First-principles data

crystal  space group  case  functional  net moment [μB per atom]
Co4Pt  I4/m  spins parallel  vdW-DF-cx  1.36
FeI<sub>4</sub>Li  P2/m, monoclinic  -  rev-vdW-DF2  0.69